Simulation summary

r2SCAN run on PbAgLiK2O4 (space group #8) finished: formation energy per atom = -1.22 eV atom⁻¹
r2SCAN run on TaRbI6 (space group #166) (remark: doubtful: it relaxed to a cell whose proportions differ from the given one's by over 8%) finished: cell volume per atom = 44.8 Å3/atom
rev-vdW-DF2 run on Pt2ZrSe6 (space group #12), under biaxial strain of -2.4% in the (001) plane finished: hole effective mass (harmonic mean over directions) = 0.441 m_0, strain energy = 6.395 meV per atom, mean in-plane stress σ∥ (positive = tensile) = -1.913 GPa
GW (G0W0@HSE06) run on Ag4C4N4Te3S (space group #6) (remark: doubtful) finished: optical constant k at λ = 589 nm = 0.000
r2SCAN run on Au6NiPd (space group #139), under biaxial strain of -1% in the (001) plane finished: lattice parameter along the a axis = 4.059 Å, lattice constant c = 15.88 Å, mass density = 17.10 g/cm3, average nearest-neighbor distance ⟨dNN⟩ = 2.777 Å, shortest Au–neighbor distance in the first coordination shell = 2.746 Å, longest Au–X distance (X = first-shell neighbor) = 2.941 Å
mBJ run on ZrAl2BaO6 (space group #14), under biaxial strain of -1.2% in the (001) plane finished: theoretical energy gap = 5.03 eV
LDA run on Ni2TiSb (space group #225), using the ZrNi2Sb cell parameters finished: theoretical energy gap = 0.00 eV
MACE-MPA-0 (machine-learned potential) run on Al4PtNiIr4Mn2Nb4 (space group #121) finished: B0 = 221 GPa
PET-OMAD-S (machine-learned potential) run on GaAlO3 (space group #15), under biaxial strain of +1.6% in the (001) plane finished: strain energy = 4.938 meV per atom, mean in-plane stress σ∥ (positive = tensile) = 4.856 GPa
PBEsol+D3 run on Xe (space group #225) finished: cell volume per atom = 53.8 Å3/atom
HSE06 run on InAlS2 (space group #160) finished: theoretical energy gap = 0.40 eV
HSE06 run on B3 BeTe, under uniaxial strain of +1.2% in the [110] direction finished: theoretical Eg^dir = 4.383 eV, hole effective mass (harmonic mean over directions) = 0.282 m_0, strain energy = 1.073 meV per atom, stress along the uniaxial loading direction (positive for tension) = 1.278 GPa [measured: unstrained BeTe (F-43m): smallest direct gap = 4.1 eV (298 K)]
r2SCAN run on ScTe2 (space group #71), under uniaxial strain of +1% in the [010] direction finished: D(E) averaged from about 0.2 eV below to about 0.2 eV above EF = 0.310 states/eV per atom, stress along the uniaxial loading direction (positive for tension) = 0.990 GPa
r²SCAN+SOC run on MgZnPt6 (space group Fm-3m), -0.8% biaxial strain in the (111) plane finished: theoretical energy gap = 0.00 eV
HSE06 run on TaFe2 (space group Fd-3m) finished: formation energy per atom = 0.01 eV atom⁻¹ [measured: TaFe2 (P63/mmc): formation enthalpy = -57.8 kJ/mol, or -0.2 eV/atom]
PBEsol run on SnHgAgCuTe4 (space group #82) finished: cell volume per atom = 31.3 Å3/atom